Computed values

formula & system & method & remark & result \\
\hline
(001)-oriented Si with an otherwise Cl-saturated 2×1 surface reconstruction & reaction SbH3(g) → SbH2* + H* (dissociative adsorption) at the two atoms of one dimer (bare Si and bare Si), computational cell spanning 2.36 nm^2 & HSE06-D3(BJ)//r²SCAN+rVV10 & not checked against measurements & reactant adsorption energy (negative if bound) -1.38 eV; reaction energy relative to the separated reactants -2.98 eV \\
α-quartz SiO2(0001) with 9.7 geminal silanols per nm² & etch step (*O)2SiF(OH) + HF(g) → (*O)2SiF2 + H2O(g) (HF replacing OH), 1.44 nm² cell & HSE06-D3(BJ)//r²SCAN+rVV10 with a CCSD(T) cluster correction & not checked against measurements & reactant adsorption energy (negative if bound) -0.47 eV; overall reaction energy (isolated reactants to isolated products) 0.09 eV; reaction energy before product desorption (relative to isolated reactants) -0.15 eV; energy required to desorb the volatile reaction product 0.24 eV \\